With r2SCAN, we obtain for Sr8IrGa2 [C2/m] a mean Bader charge (Sr) of 1.06 e, a mean Bader charge (Ir) of -3.26 e and a mean Bader charge (Ga) of -2.63 e.

With r2SCAN+rVV10, we obtain for Rb2Y2UTe6 [C2/m] a mean Bader charge (Rb) of 0.80 e, a mean Bader charge (Y) of 1.87 e, a mean Bader charge (U) of 1.81 e and a mean Bader charge (Te) of -1.19 e.